First-principles data

At the r²SCAN + one-dimensional multiphonon theory with HSE06 coupling level, an O interstitial (O_i) in ferroelectric orthorhombic HfO2 (net spin 0 μB at charge +2 and 1 μB at charge +1, in a metastable form at charge +1) (remark: a lower electronic state was found; one charge is never the lowest (negative U); the carrier changes its orbital on the way; such values missed their lab check badly, and real capture can be far faster) shows a hole trapping cross-section at room temperature, direct multiphonon mechanism, trap charge +1 before capture of 5.3e-18 cm².
At the binary-encounter-Bethe (BEB) theory on G0W0 levels//ωB97X-D3(BJ) level, gaseous BCpCl2 (name: dichloro(cyclopentadienyl)borane) (remark: not checked against measurements) shows a position of the maximum in the electron ionisation cross-section of 71 eV.
At the r²SCAN+rVV10 level, threefold-coordinated Si atom bonded to two Si and one O, close to the HfO2/Si(001) interface (0.6 Å into the Si from interface 2, the lower (001) face of Si against HfO2, total charge 0, reaction: Si• + H2O → Si-OH + H) (remark: one path at one site in one model; the released atom ends up bonded, not free; not checked against measurements) shows a final-state energy relative to the isolated neutral dangling bond and gas-phase H2O of -1.12 eV.
According to DD-r²SCAN, N on O's site in hexagonal La2O3 (space group P-3m1) (net spin 0 μB at charge +7 and 1 μB at charge +6, in a metastable form at charge +6) (remark: it has rearranged away from the named sites; one charge is never the lowest (negative U); an unsure charge correction; such values missed their lab check) has an emission FWHM at 0 K for electron capture in charge state +7 of 0.41 eV.
According to RPBE on r²SCAN geometries, La on Si's site in RuSi (space group Pm-3m) (rich limits set by the pure elements or spontaneous vacancies, ignoring other compounds) (remark: not checked against measurements) has a La impurity formation energy in the Ru-rich limit, referenced to bulk La of 2.54 eV and a La impurity formation energy in the Si-rich limit, referenced to bulk La of 3.01 eV.
At the r²SCAN with HSE06 band edges level, interstitial P in MgZnO2 (space group Pmc21) (an ordered alloy, in the growth that favours it most, with chemical potentials relative to the elements of -1.41 eV for P) (remark: a lower state may be missing; the host itself is unstable; the chemical potentials are unsure; not checked against measurements) shows a formation energy (charge +2, Fermi level at VBM) of 0.30 eV, a formation energy (charge +1, Fermi level at VBM) of 2.71 eV, a formation energy (charge 0, Fermi level at VBM) of 5.28 eV and a formation energy (charge -1, Fermi level at VBM) of 9.12 eV.
At the optB88-vdW//rev-vdW-DF2 level, HCOO adsorbed on the Mo(110) surface precovered with 2.9 × 10^14 (CH3)3CN/cm² (1.75 nm² cell) (remark: the same calculation in rev-vdW-DF2 missed its lab check on clean surfaces) shows a formation energy referenced to gas-phase H2O, CH4 and H2 of -0.12 eV.
At the PBEsol ΔSCF on r²SCAN+rVV10 geometries level, a C atom (in a molecule with no bond to the surface; bonded to H and 2 C; one of 4 alike) of intact adsorbed benzotriazole on dimerized Si(100) (2×1) fully covered by OH/H pairs, one per dimer, with the OH groups in line along one side of the row (coverage 0.85 per nm²) (remark: not checked against measurements; the surface is metastable, as it has a lower form) shows a core-level C 1s binding-energy shift (relative to C bonded to H and 2 C in gaseous benzotriazole, a mean over 4 such atoms) of -0.67 eV.
According to optB86b-vdW on r²SCAN geometries, Ni impurity in CHf (space group Fm-3m, No. 225) (rich limits set by the pure elements or spontaneous vacancies, ignoring other compounds) (remark: the same calculation in r2SCAN missed its lab check; this route is in doubt) has an activation energy for Hf-vacancy-mediated diffusion at equilibrium under Hf-rich conditions, referenced to the most stable site of 14.06 eV and an activation energy for Hf-vacancy-mediated diffusion at equilibrium under C-rich conditions, referenced to the most stable site of 9.81 eV.
At the HSE06 level, a Mg atom occupying a B lattice site paired with interstitial H (Mg_B–H_i) in h-BN (space group P63/mmc, No. 194) (at the measured lattice, charge +1, spin 1/2, about C1 symmetry, nucleus: H with 1 N at 1.02 Å and 1 Mg at 2.12 Å, part of the defect, 2.28 Å from the atom with the most spin) shows a ¹H HFC A_xx (principal value of smallest magnitude) of 1.97 MHz, a ¹H principal hyperfine coupling constant (intermediate in magnitude) of -6.26 MHz and a ¹H HFC A_zz (principal value of largest magnitude) of 11.2 MHz.
According to r²SCAN+rVV10, the reaction As-As + HF → As-F + H-As of one molecule with one As-As bond in As2Se3 in non-crystalline form (at one 2.57 Å bond picked for a low product, with the attacked As bonded to 2 Se and 1 As, and the leaving As to 2 Se and 1 As at angles of 97° and 98° to the bond, with the molecule beside it, before it reacts) (remark: a learned potential made the glass) has a r(As_attacked···As_leaving) of 2.54 Å, an As–F distance (attacked atom to the molecule's F) of 2.95 Å, a r(F_mol···H_transferred) of 0.97 Å and a distance between the leaving-group arsenic and the transferring hydrogen of 6.16 Å.
At the detailed balance with unit sticking on optB88-vdW//rev-vdW-DF2 level, the CH3CHNH adsorbate on Pt(111) (remark: the same calculation in rev-vdW-DF2 missed its lab check on binding energies) shows a base-10 logarithm of the desorption rate constant in s⁻¹ at 200 °C of 4.1, a base-10 logarithm of the desorption rate constant in s⁻¹ at 300 °C of 6.5 and a base-10 logarithm of the desorption rate constant in s⁻¹ at 400 °C of 8.2.
At the harmonic transition-state theory on rev-vdW-DF2 level, the decomposition of chemisorbed or physisorbed CH3N(CH3)CH2CH2N to surface-bound CH3N(CH2)CH2CH2N and H on Co/Si-terminated CoSi2(110) (remark: this method missed its lab check on barriers) shows a log10 k_f(200 °C) in s⁻¹ of 4.5, a log10 k_f(300 °C) in s⁻¹ of 6.1, a log10 k_f(400 °C) in s⁻¹ of 7.3 and a 300 °C reverse rate constant per site at unit coverages, log10(k/s⁻¹) of 6.7.
At the r2SCAN level, the Al_Ru–Ti_Ru defect pair in Ru (space group P63/mmc, No. 194) (96-site supercell) (remark: this method missed its lab check on indium's pairs in Cu and Ag) shows a binding energy of the lowest-energy configuration found (positive = attractive) of 0.043 eV.
At the DD-PBE0 on HSE06 geometries level, a Li atom occupying a Ga lattice site paired with interstitial Li (Li_Ga–Li_i) in GaN (charge +1, spin 1, about Cs symmetry, nucleus: N with 4 Ga at 1.93 to 1.95 Å, 2.98 Å from the atom with the most spin, mean of 2 alike) shows an isotropic hyperfine parameter A_iso of ¹⁴N of 1.67 MHz, a ¹⁴N anisotropic hyperfine constant b (A∥ = a + 2b) of 1.70 MHz, an e²Qq/h (¹⁴N) of 0.41 MHz and a net unpaired spin inside the atomic Voronoi polyhedron of 0.061 electrons.
At the PBEsol level, the band of the C-O stretch of CO bonded to Ru (the lower in wavenumber of 2 such; one mode per cell) at the reacting site after the step Ru(chd)(CO)3 → Ru(chd)(CO)2* + CO (chd = 1,3-cyclohexadiene) on β-Si3N4(0001) with surface densities of 6.0 nm⁻² for NH2 and 6.0 nm⁻² for NH (1.5 nm² cell) (remark: such values missed their lab check in r2SCAN+rVV10; the product may have lower forms) shows a band position (harmonic approximation) of 1908 cm⁻¹.
According to rev-vdW-DF2, AlI3 adsorbed on the mixed aluminum/rhodium-terminated (110) face of RhAl already covered with 3.0 CH2CHCH2 species per square nanometer (1.01 nm² cell) (remark: this method missed its lab check on clean surfaces) has an adsorbate binding energy (negative = attractive) of -2.36 eV.
At the transition-state theory on rev-vdW-DF2 on r²SCAN+rVV10 geometries level, one Ar atom in WO3 in non-crystalline form (remark: not checked against measurements; a learned potential made the glass; its cells are open ones, with large voids; uncertain by an order of magnitude or more; a real film may be far more permeable; in some cells one of the path's saddles is unconfirmed, so the barrier may be too low, or a lower path may be missing, or the top is approximate, as no saddle converged) shows a base-10 logarithm of the dilute-gas permeability P in mol/(m s Pa) at 200 °C, median across 3 cells of -12.7 and a base-10 logarithm of the dilute-gas permeability P in mol/(m s Pa) at 400 °C, median across 3 cells of -12.8.
At the r²SCAN ΔSCF level, an In atom (neighbours O at 2.18, 2.21, 2.23, 2.29 and 2.43 Å; H at 1.72 Å; nearest metal Ga at 3.04 Å; 1.72 Å from the defect) at interstitial H (charge -1; as H on metal; nearest metals In at 1.7 Å, In at 3.0 Å, Ga at 3.1 Å, Ga at 3.3 Å and Ga at 3.6 Å) in amorphous In-Ga-Zn-O (In:Ga:Zn = 2:3:1) (remark: not checked against measurements; a learned potential made the glass; usually not the lowest form at this charge; without the cell's charged background, about 0.2 eV higher per unit of positive charge) shows an In 3d core-level shift (CLS) from the mean In binding energy in the pristine film of -0.21 eV.
At the ωB97M-V//ωB97X-D3(BJ) level, TiI4 + GeH4 → TiHI3 + GeH3I (gas-phase ligand exchange) shows a transmission coefficient κ (Eckart tunneling, highest TS, 100 °C) of 1, a transmission coefficient κ (Eckart tunneling, highest TS, 200 °C) of 1, a transmission coefficient κ (Eckart tunneling, highest TS, 300 °C) of 1 and a transmission coefficient κ (Eckart tunneling, highest TS, 400 °C) of 1.
At the HSE06 on r²SCAN geometries level, an O atom (bonded to 3 In; 3.26 Å from the defect) at interstitial H (charge -1; as a hydroxyl; nearest metals In at 2.5 Å, In at 2.6 Å, In at 2.8 Å, In at 2.9 Å and In at 3.3 Å) in amorphous In2O3 (remark: such values missed their lab check; a learned potential made the glass; it may ionize in a larger cell; metals trap two of the electrons, and in HSE06 such forms are almost never as stable as charge +1) shows a ¹⁷O quadrupolar coupling constant C_Q of 5.20 MHz.
At the r²SCAN + harmonic transition-state theory level, regular Al–O bond, near-interface, SiO2 on Al0.25Ga0.75N polar faces (0.1 Å into the amorphous SiO2 from interface 1, the metal face, (0001), of Al0.25Ga0.75N against SiO2, total charge 0, reaction: Al-O + H2 → Al-H + H-O) (remark: one path at one site in one model; the reactants have a lower arrangement; only H's modes are counted; no tunnelling; not checked against measurements) shows a k_H/k_D for the forward reaction at 125 °C of 1.8 and a k_H/k_D for the forward reaction at 400 °C of 1.8.
At the rev-vdW-DF2//r²SCAN+rVV10 level, the etch step (*N)(*O)2Si(NH2) + HCl(g) → (*N)(*O)SiCl(NH2) + *OH (HCl breaking the Si-O back bond) on amorphous Si2N2O surface with 1.7 NH2/nm², 3.4 OH/nm² and 3.4 NH/nm² (at the Si that starts bonded to O at 1.63, O at 1.64, N at 1.71 and N at 1.72 Å, whose 1.63 Å bond breaks, 1.18 nm² cell) (remark: r2SCAN+rVV10 missed its lab check on barriers; a higher saddle may lie on the way; a proton is already shared or passed in the adsorbed state; its edge-sharing tetrahedra may be unusually reactive; one patch of a glass that a learned potential made; one site of one small amorphous model; the saddle covers only a later part of the step; the surface is metastable, as it has a lower form) shows an intrinsic activation barrier (referenced to the adsorbed reactants) of 1.18 eV.
At the r2SCAN level, Ge on Ni's site in amorphous Ni60Nb40 (mean over sites) (remark: not checked against measurements; a learned potential made the glass; only 2 sites gave a value; sites were chosen for an easy hop of the host's atom) shows a binding energy with an adjacent nickel vacancy, positive when binding is favorable of 0.22 eV and a vacancy exchange barrier with a neighboring Ni vacancy of 0.20 eV.
At the ωB97X-D3(BJ) level, the product complex of the gas-phase silylation Cu(iPr-amd) + Si2Cl6 → Cu(SiCl3) + SiCl3N(C(CH3)(NCH(CH3)2))(CH(CH3)2) (singlet; iPr-amd: N,N'-diisopropylacetamidinate) shows a Si-N bond distance (bond that forms during the reaction) of 1.79 Å and a Si–N Mayer BO (bond made in the reaction) of 1.77.
At the PBEsol on r²SCAN geometries level, Ti impurity in Ni3Si (space group Pm-3m, No. 221) (rich limits set by the pure elements or spontaneous vacancies, ignoring other compounds) (remark: the same calculation in r2SCAN missed its lab check; this route is in doubt) shows an activation energy for Ni-vacancy-mediated diffusion at equilibrium under Ni-rich conditions, referenced to the most stable site of 4.45 eV and an activation energy for Ni-vacancy-mediated diffusion at equilibrium under Si-rich conditions, referenced to the most stable site of 1.95 eV.
According to PBEsol on HSE06 geometries, a F atom occupying an O lattice site paired with a N atom occupying an O lattice site (FO–NO) in MgO (charge +1, spin 1/2, about C2 symmetry) has a spin population summed over all F atoms of 0.00 electrons, a spin population summed over all Mg atoms of 0.06 electrons, a spin population summed over all N atoms of 0.69 electrons and a spin population summed over all O atoms of 0.25 electrons.
At the r²SCAN+rVV10//rev-vdW-DF2 level, the elementary step Ti(N(CH3)2)Cl2* → TiCl2* + N(CH3)2* over Si–Ti-terminated Ti5Si3(0001) (remark: this method puts whole depositions too far uphill; run without spin, with rev-vdW-DF2's change with spin added; the program warned about an electronic state) shows an energy change of the surface reaction, each species adsorbed on its own of -0.03 eV.
At the r²SCAN ΔSCF level, a B atom occupying an Al lattice site paired with a S atom occupying a N lattice site (BAl–SN) in AlN (charge -1, atom: B with 3 N at 1.68 to 1.69 Å and 2 Al at 2.19 to 2.20 Å, part of the defect) (remark: such values missed their lab check, which had only other elements) shows a B 1s core-level binding energy shift relative to substitutional B on the Al site in charge state 0 of -3.20 eV, an initial-state component of the B 1s XPS chemical shift, referenced to boron substituting for aluminum in the 0 charge state of -2.73 eV and a final-state relaxation contribution to the B 1s BE shift (reference: B on the Al sublattice at charge 0) of -0.47 eV.
According to HSE06, an Ag atom occupying a Zr lattice site (AgZr) in m-O2Zr (charge -2, spin 1/2, about C1 symmetry, nucleus: O with 3 Zr at 2.15 to 2.23 Å and 1 Ag at 2.21 Å, 2.21 Å from the atom with the most spin) has an integrated p spin density inside the atomic PAW sphere of 0.104 electrons.
At the LAK on r²SCAN geometries level, an O atom (bonded to 1 In, 1 Ga and 2 Zn; 3.99 Å from the defect) at an O vacancy (charge +2; the missing O was bonded to 1 In, 1 Ga and 1 Zn; nearest metals Zn at 1.9 Å, In at 2.2 Å, Zn at 2.5 Å, Ga at 3.1 Å and Zn at 3.4 Å) in amorphous InGaZnO4 cooled from the melt at 270 K/ps (remark: such values missed their lab check; a learned potential made the glass; includes a lasting rearrangement of the glass) shows a ¹⁷O quadrupolar coupling constant C_Q of 3.25 MHz.
According to rev-vdW-DF2, the band of the symmetric C-H stretch of CH2 bonded to two C (one mode per cell) at the reacting site after the step Ru(chd)(CO)3 → Ru(chd)(CO)2* + CO (chd = 1,3-cyclohexadiene) on hydroxylated α-Al2O3(0001), with 15.3 bridging OH per nm² (1.4 nm² cell) (remark: not checked against measurements; the product may have lower forms) has an infrared intensity per cell for polarization perpendicular to the surface of 43 km/mol.